At the r²SCAN level, the zirconium bismuth sulfide Zr5Bi3S [P6_3/mcm] shows a mean atomic volume of 22.1 Å^3/atom. At the r²SCAN level, SrRhSbO6 [P312] shows a mean Bader atomic volume of strontium of 17.8 Å³, a mean Bader atomic volume of rhodium of 10.3 Å³, a mean Bader atomic volume of antimony of 9.2 Å³ and a mean Bader atomic volume of oxygen of 15.1 Å³. According to r²SCAN, the potassium tin oxide K2SnO2 [P2_12_12_1] has a distance to the convex hull of 0.0 meV atom⁻¹, an atomization energy per atom of 3.69 eV atom⁻¹, a ρ_calc of 3.50 g/cm^3 and a formation energy with SOC of -1.555 eV atom⁻¹. According to r²SCAN, Sc2Cu2In intermetallic [P4_2/mnm] has an ω_p of 3.15 eV, a root mean square (RMS) electron velocity on the Fermi surface of 3.01 ×10⁵ m/s, a resistivity–mean free path product (ρλ) of 16.2 ×10⁻¹⁶ Ω m², a smallest principal plasma frequency of 2.53 eV, a maximum plasma energy ħω_p of 4.12 eV and a best-axis ρλ of 9.78 ×10⁻¹⁶ Ω m².